When Pd₄Ni (space group I4/m) is calculated with optPBE-vdW, the electronic density of states near the Fermi level (within about 0.4 eV) is 1.567 states/eV per atom, the spin polarization near the Fermi level is -38.98 % and the highest spin moment of any atom is 0.935 μ_B.

When neutral interstitial boron (Bᵢ) in Mg₆ZnGa (space group C2/m) (32-atom cell, from the pure elements) is calculated with DFT-r2SCAN, the defect formation enthalpy ΔHf is 0.93 eV.

We ran DFT (LDA) on a bismuth dopant on an yttrium site (BiY) in M-YTaO₄ (space group C2/c) (1 in 8) (remark: doubtful: it includes the strain energy of another functional's geometry) and found that its substitution energy is 7.08 eV.

When an isolated sheet of ScSbSe₂Te is calculated with r2SCAN+rVV10 (remark: doubtful), the electron affinity (EA) is 3.84 eV.

When Pd4Ag3 (space group I4/mmm) is calculated with DFT-HSE06 (remark: doubtful: it includes the strain energy of another functional's geometry), the heat of formation is -0.09 eV/atom.

When a neutral vacant gallium site (VGa) in Y₃Zn₂Ga (space group P-3m1) (36-atom cell) is calculated with DFT-r2SCAN, the electronic density of states near the Fermi level (within about 0.4 eV) is 0.724 states/eV per atom.

We ran HISS on an isolated sheet of Sc₂O₂ClBr (space group Pmm2) (1 layer) and found that its conduction-band effective mass is 1.17 mₑ.

When substitutional manganese (MnSe) in trigonal Se (3.7% Mn) is calculated with PBEsol+DMFT, the largest paramagnetic-state d-shell local moment at long times is 3.777 μ_B and the maximum short-time (τ = 0) d-shell moment is 3.946 μ_B.

We ran DFT-r2SCAN on an indium dopant on a silver site (InAg) in Sr₇Ag₃ (space group P6₃mc) (1 in 12) and found that its electronic density of states near the Fermi level (within about 0.4 eV) is 0.864 states/eV per atom.

When a bismuth dopant on a titanium site (BiTi) (site 3 of 3) in Hf₂ZrTi₃N₆ (space group Cm) (11.1% Bi) is calculated with DFT-r2SCAN, the electronic density of states near the Fermi level (within about 0.4 eV) is 0.347 states/eV per atom.

We ran HISS on the (111) surface of Mn3Rh (space group Pm-3m) (8.2 Å film) and found that its E_vac − EF is 4.65 eV.

When a (010) film of SrAu2AgGe (about 9 Å thick ({100} on the underlying tetragonal axes), with Pb for the outermost Ge) is calculated with DFT-HSE06, the E_vac − EF is 3.45 eV.